DFT results

When the gas-phase dissociation Sb(SiMe3)3⁺ → Sb(SiMe3)2 + SiMe3⁺ is calculated with ωB97M-V//ωB97X-D3(BJ) (remark: not checked against measurements), the dissociation energy at 0 K is 2.20 eV.